Q: What does r2SCAN meta-GGA give for monoclinic SiGe (P21, #4) ((4,4) superlattice)?
A: The median optical transition energy E_med is 2.874 eV.

Q: What does DD-r²SCANH give for ZrCuSiAs-type ZnLaAsO?
A: The median optical transition energy E_med is 4.917 eV.

Task: estimate the DFT-LDA result for Rb6TeSe5 (P31m).
Answer: median optical transition energy E_med 5.280 eV

Task: estimate the DD-RSH-CAM result for tetragonal SnSiO4 (I41/a, #88).
Answer: median optical transition energy E_med 13.76 eV

Task: estimate the r2SCAN meta-GGA result for orthorhombic GeSeS (Pmmn, #59) ((4,4) superlattice).
Answer: median optical transition energy E_med 5.609 eV

Task: estimate the HSE06 hybrid DFT result for InBiV2O8 (P2/c) (2 + 2 superlattice).
Answer: median optical transition energy E_med 7.288 eV

Q: What does r2SCAN meta-GGA give for Cd3S2Se (Cc)?
A: The median optical transition energy E_med is 5.837 eV.

Q: What does r2SCAN meta-GGA give for monoclinic BiCaSbO4 (C2/m, #12) ((2,2) superlattice)?
A: The median optical transition energy E_med is 6.731 eV.

Task: estimate the PBEsol+D3 result for monoclinic Al2SeSBr2 (Pm, #6).
Answer: median optical transition energy E_med 6.897 eV

Task: estimate the r²SCAN+rVV10 result for tetragonal Ga2Se2Te (I41md, #109).
Answer: median optical transition energy E_med 5.160 eV

Task: estimate the mBEEF result for monoclinic Ag4Si2TeSSe4 (Cm, #8) ((1,1) superlattice).
Answer: median optical transition energy E_med 4.917 eV

Task: estimate the CAM-B3LYP result for K6OS2 (P-3m1).
Answer: median optical transition energy E_med 10.56 eV

Task: estimate the r2SCAN meta-GGA result for monoclinic CdMgC3 (P2/c, #13) ((2,2) superlattice).
Answer: median optical transition energy E_med 3.952 eV

Task: estimate the r2SCAN meta-GGA result for tetragonal GeSe2 (I-42d, #122).
Answer: median optical transition energy E_med 5.027 eV

Task: estimate the HSE06 hybrid DFT result for cubic LaAlO3 (Pm-3m).
Answer: median optical transition energy E_med 11.07 eV

Q: What does HSE06+BSE give for trigonal ScNaS2 (P3m1, #156)?
A: The median optical transition energy E_med is 5.309 eV.